Formula & Theory & Remark & Thermochemical onset at 0 K [eV] \\
\hline
gas-phase dissociative electron attachment e⁻ + IrCp(PH3) → Ir(PH3)⁻ + Cp & PBE0-D3(BJ)//ωB97X-D3(BJ) & not checked against measurements; a ground state's spin is unsure & 2.59 \\